Computed values

Crystal; System; Theory; Remark; Stable charge with the Fermi level at the VBM of amorphous InGa3Zn2O8 [e]; Stable charge with the Fermi level at the CBM of amorphous InGa3Zn2O8 [e]
N_O point defect close to the interface of amorphous HfO2 on amorphous InGa3Zn2O8; site with 3 Hf and 1 Zn neighbors in amorphous HfO2, 1.9 Å away from interface 1; HSE06; "one site in one model; shallow levels aren't counted; includes a wider rearrangement of the stack; a more oxidized form may be more stable"; 5; -1